Simulation summary

Compound	Symmetry	Case	Functional	Remark	Result
YNaSeTe	I2₁2₁2₁, No. 24	under biaxial strain of +1.6% in the (001) plane, other dimensions fixed	PBEsol	doubtful: it relaxed to a cell whose proportions differ from the given one's by over 8%	lowest zone-centre optic mode frequency (negative when imaginary) 48.69 1/cm; mean high-frequency relative permittivity 6.165; zero-frequency electronic refractive index (directional average) 2.483
NiBa₂SbO₆	Fm3̄m, No. 225	-	r2SCAN	-	density of states N(E) averaged over approximately E_F ± 0.4 eV 0.177 states/eV per atom